DFT results

When Mg2TiSnO6 [R3] is calculated with DFT-r2SCAN, the frequency of the most intense Raman mode is 571 1/cm, the percentage contribution of the strongest mode to the total integrated Raman intensity is 15, the Raman scattering efficiency S of the strongest mode is 100 ×10⁻⁹ per cm per sr, the summed Raman efficiency ΣS_i (all peaks) is 670 ×10⁻⁹ per cm per sr and the isotropic average of the electronic dielectric tensor is 4.29.

We ran r²SCAN+rVV10 and r²SCAN on ordered Mg0.125Cd0.875Te [F-43m] and found that its frequency of the most intense Raman mode is 141 1/cm, its percentage contribution of the strongest mode to the total integrated Raman intensity is 49, its Raman scattering efficiency S of the strongest mode is 92 ×10⁻⁹ per cm per sr, its summed Raman efficiency ΣS_i (all peaks) is 190 ×10⁻⁹ per cm per sr and its isotropic average of the electronic dielectric tensor is 7.08.

When Sr2Al2GeO7 [P21] is calculated with DFT-r2SCAN, the frequency of the most intense Raman mode is 570 1/cm, the percentage contribution of the strongest mode to the total integrated Raman intensity is 33, the Raman scattering efficiency S of the strongest mode is 44 ×10⁻⁹ per cm per sr, the summed Raman efficiency ΣS_i (all peaks) is 130 ×10⁻⁹ per cm per sr and the isotropic average of the electronic dielectric tensor is 2.89.

When In2Ti2O7 [C2/m] is calculated with DFT-r2SCAN, the frequency of the most intense Raman mode is 306 1/cm, the percentage contribution of the strongest mode to the total integrated Raman intensity is 19, the Raman scattering efficiency S of the strongest mode is 120 ×10⁻⁹ per cm per sr, the summed Raman efficiency ΣS_i (all peaks) is 620 ×10⁻⁹ per cm per sr and the isotropic average of the electronic dielectric tensor is 4.18.

We ran DFT-r2SCAN on Ca4SbPO [I4mm] and found that its frequency of the most intense Raman mode is 147 1/cm, its percentage contribution of the strongest mode to the total integrated Raman intensity is 45, its Raman scattering efficiency S of the strongest mode is 200 ×10⁻⁹ per cm per sr, its summed Raman efficiency ΣS_i (all peaks) is 450 ×10⁻⁹ per cm per sr and its isotropic average of the electronic dielectric tensor is 7.01.

When palladium nitrate [P21/c] is calculated with r²SCAN+rVV10 and r²SCAN, the frequency of the most intense Raman mode is 362 1/cm, the percentage contribution of the strongest mode to the total integrated Raman intensity is 31, the Raman scattering efficiency S of the strongest mode is 590 ×10⁻⁹ per cm per sr, the summed Raman efficiency ΣS_i (all peaks) is 1900 ×10⁻⁹ per cm per sr and the isotropic average of the electronic dielectric tensor is 3.79.

We ran DFT-r2SCAN on sodium zinc orthosilicate [Pna21] and found that its frequency of the most intense Raman mode is 385 1/cm, its percentage contribution of the strongest mode to the total integrated Raman intensity is 29, its Raman scattering efficiency S of the strongest mode is 21 ×10⁻⁹ per cm per sr, its summed Raman efficiency ΣS_i (all peaks) is 72 ×10⁻⁹ per cm per sr and its isotropic average of the electronic dielectric tensor is 2.63.

When lithium arsenide [P63/mmc] is calculated with DFT-r2SCAN, the frequency of the most intense Raman mode is 307 1/cm, the percentage contribution of the strongest mode to the total integrated Raman intensity is 56, the Raman scattering efficiency S of the strongest mode is 640 ×10⁻⁹ per cm per sr, the summed Raman efficiency ΣS_i (all peaks) is 1200 ×10⁻⁹ per cm per sr and the isotropic average of the electronic dielectric tensor is 6.54.